Crystal; System; Theory; Remark; ¹⁷O QCC (C_Q) [MHz]
InGaZnO₄ (amorphous); "O atom (bonded to 1 In, 1 Ga and 1 Zn; 3.71 Å from the defect) at an O vacancy (charge 0; the missing O was bonded to 1 In, 1 Ga and 1 Zn; nearest metals Zn at 1.7 Å, Ga at 1.7 Å, In at 2.5 Å, Ga at 2.6 Å and In at 2.9 Å)"; HSE06 on r2SCAN geometries; "such values missed their lab check; a learned potential made the glass; includes a lasting rearrangement of the glass"; 5.58